Calculated properties

## ZnCu2Au (space group P4/mmm, No. 123)
DFT-PBEsol results
resistivity at 300 K: 4.7 μΩ cm

## PdAgN2 (space group R-3m)
DFT-PBEsol results
remark: doubtful
resistivity at 300 K: 124.9 μΩ cm

## In3Sb2 (space group P-3m1)
DFT-PBEsol results
resistivity at 300 K: 47.0 μΩ cm

## Rh3Re (space group P63/mmc, No. 194)
DFT (r2SCAN) results
resistivity at 300 K: 34.1 μΩ cm

## CuRu2 (space group I4/mmm, No. 139)
DFT (r2SCAN) results
resistivity at 300 K: 7.2 μΩ cm

## Al2NiPd3La2 (space group P3m1, No. 156)
DFT-PBEsol results
resistivity at 300 K: 20.6 μΩ cm

## Ta2Ni2Ga (space group Cmmm)
DFT-PBEsol results
resistivity at 300 K: 23.7 μΩ cm

## SrMg3 (space group Fm-3m, No. 225)
DFT (r2SCAN) results
resistivity at 300 K: 23.4 μΩ cm

## VTaTi2C4 (space group P2/m, No. 10)
DFT (r2SCAN) results
resistivity at 300 K: 31.5 μΩ cm

## Mo2NbHf (space group Pm, No. 6), in the TiNbMo2 lattice
DFT-PBEsol results
resistivity at 300 K: 11.9 μΩ cm

## Ti2V2CN (space group Pm, No. 6)
DFT (r2SCAN) results
resistivity at 300 K: 59.0 μΩ cm

## Al3RhRu4Ti2 (space group P4mm, No. 99)
DFT (r2SCAN) results
resistivity at 300 K: 15.5 μΩ cm